{"formula": "WSTe", "case": "atomically thin sheet", "xc": "DFT (r2SCAN)", "lattice parameter a [Å]": 3.364, "vertical height h between the lowest and highest atoms [Å]": 3.362}